Simulation summary

| Crystal | Case | Theory | Remark | Vacancy formation energy (relative to N2 at 0 K, uncorrected) [eV] |
|---|---|---|---|---|
| wurtzite-phase Al₀.₆₇Sc₀.₃₃N (0001) layer between two grounded Ti-terminated TiN (111) contacts | 8 cation planes thick, ordered alloy with zigzag chains of the rarer cation, rock-salt TiN strained to fit the film, abrupt single-domain model, polarized from bottom to top, with one N vacancy in the layer of cation plane 7 from the bottom, one per 55 Å², neutral cell | PBEsol with a finer k-mesh on r2SCAN+rVV10 geometries | not checked against measurements; the electrode is strained by up to 5.6% | 3.91 |
| short-circuited Pt(111)/wurtzite Al₀.₆₇Sc₀.₃₃N(0001)/Pt(111) capacitor | 8 cation planes thick, ordered alloy with zigzag chains of the rarer cation, fcc Pt strained to fit the film, abrupt single-domain model, polarized from bottom to top, with one N vacancy in the outermost layer at the top interface, one per 55 Å², neutral cell | RPBE on r2SCAN+rVV10 geometries | not checked against measurements | 1.52 |